DFT results

## LaSc2GaO6 (R3)
MACE-MPA-0 (machine-learned potential) results
bulk modulus: 145 GPa

## TaRu2Al (P4/mmm)
MACE-MPA-0 (machine-learned potential) results
bulk modulus: 268 GPa

## TaW3Se8 (P-6m2)
PBE+D3(BJ) results
bulk modulus: 57 GPa

## Ti5VN6 (C2/m)
PET-OMat-S (machine-learned potential) results
bulk modulus: 272 GPa

## rock-salt SiC (Fm-3m)
PBE results
bulk modulus: 246 GPa
lab value: SiC (phase not stated): bulk modulus = 226.5 GPa (ceramic, hot-pressed with AlN sintering aid, ultrasonic)

## Fe3NiSb3As5 (Pm)
PET-OMat-S (machine-learned potential) results
bulk modulus: 99 GPa

## Cs2PtCl5F (I4mm)
PET-MAD-S 1.6 (machine-learned potential) results
bulk modulus: 12 GPa

## IrPt3Si4 (Pm)
PET-OMAD-S (machine-learned potential) results
bulk modulus: 197 GPa